DFT results

When the H interstitial (H(i)) in amorphous O-Ta (28.6 at.% Ta, balance O) (avg. over sites) is calculated with HSE06 (remark: this method failed its lab check; a learned potential made the glass; only 6 of 12 sites gave a value), the effective correlation energy U (charge 0) is -1.17 eV.